Computed values

| Formula | Symmetry | System | Theory | Remark | Average DOS within approximately ±0.2 eV of the Fermi level [states/eV per atom] |
|---|---|---|---|---|---|
| Sc2MoSi2 | P4/mbm | (100) surface, 10.0 Å film | HSE06 | - | 0.452 |
| (001)-oriented Ag1 Bi1 Sn2 surface | Cmcm, #63 | t_film = 4.3 Å | LDA | - | 0.460 |
| Hf3TiTe8 | R-3m | sheet, 2 layers | rVV10 | doubtful | 0.283 |
| Au3Cu | R-3m | (11-20) surface, 4.3 Å film | PBEsol | - | 0.310 |